Cu₂MgO₄ (I4₁/amd, No. 141), (001) facet / r²SCAN+U / ionization energy: 6.07 eV
Cu₃MgGaSnO₆ (C2, No. 5), (100) facet / r2SCAN meta-GGA / ionization energy: 4.80 eV
Mg₃Zn₅Pt₄O₁₆ (P2/m, No. 10), (10-1) facet / r2SCAN meta-GGA / ionization energy: 4.06 eV
Tl6WO12 (R-3), (0001) surface / r2SCAN meta-GGA / ionization energy: 7.04 eV
BeGa₂GeAs₄ (I-42m, No. 121), (102) facet / r2SCAN meta-GGA / ionization energy: 5.18 eV
Ca₄Sn₃Te₇ (R-3m, No. 166), (0001) facet / r²SCAN+rVV10 / ionization energy: 4.52 eV
AgTiTaO₅ (P-1, No. 2), (001) facet / r2SCAN meta-GGA / ionization energy: 6.28 eV
BiTa₃O₉ (P2₁/m, No. 11), (10-2) facet / r2SCAN meta-GGA / ionization energy: 6.91 eV
LuHfTaN₄ (Cmc2₁, No. 36), (130) facet / r2SCAN meta-GGA / ionization energy: 4.20 eV
Mg₆SnO₈ (P4₃32, No. 212), (100) facet / r2SCAN meta-GGA / ionization energy: 5.63 eV
double perovskite Ba₂MgMoO₆, (110) facet / r2SCAN meta-GGA / ionization energy: 5.61 eV
lithium calcium germanate (Li₂CaGeO₄) (I-42m, No. 121), (001) facet / r2SCAN meta-GGA / ionization energy: 5.32 eV
Y2ZrO4F2 (P-3m1), (0001) surface / r²SCAN+rVV10 / ionization energy: 6.04 eV
TlInCl₂ (P2₁3, No. 198), (110) facet / r²SCAN+rVV10 / ionization energy: 4.97 eV
Ba2WO5 (Pnma), (001) surface / r2SCAN meta-GGA / ionization energy: 3.92 eV
BaSrBiTaO6 (Pc), (010) surface / r2SCAN meta-GGA / ionization energy: 4.79 eV